DFT results

We ran r²SCAN+SOC on Cl5K2Ni (I4mm, #107) (in the Rb2NiCl5 lattice) and found that its magnetic moment is 0.12 μB/atom.
When Co4AgCu (Amm2) is calculated with WC, the magnetic moment is 1.13 μB/atom.
When CuNi6Ru (P4/mmm, #123) is calculated with HSE12 (remark: doubtful: it relaxed to a cell whose proportions differ from the given one's by over 8%), the magnetic moment is 1.04 μB/atom.
When NpRu2Si2 (I4/mmm, #139) is calculated with WC, the magnetic moment is 0.69 μB/atom.
We ran PBEsol on FePt6Pd (P4/mmm) and found that its magnetic moment is 0.57 μB/atom.
When MnPtRhTa (Pmmm, #47) (FM configuration) is calculated with rMS-RPBEl, the magnetic moment is 0.70 μB/atom.
When Ag2Br6Ru (R-3, #148) is calculated with LDA (VWN), the magnetic moment is 0.21 μB/atom.
When AsCrOSi (Pmma, #51) is calculated with SOGGA11, the magnetic moment is 0.63 μB/atom.
When Li4FeP2 (Immm) is calculated with LDA, the magnetic moment is 0.36 μB/atom.
We ran HSE06 on Ni2GeO4 (Fd-3m) (-1.5% uniaxial strain along [110]) and found that its magnetic moment is 0.57 μB/atom.
When Fe6GeO8 (Fm-3m, #225) (pressurized to 6 GPa) is calculated with LDA, the magnetic moment is 0.80 μB/atom.
When CoMn3Ni7Pt (Pmm2, #25) is calculated with PBEsol, the magnetic moment is 1.17 μB/atom.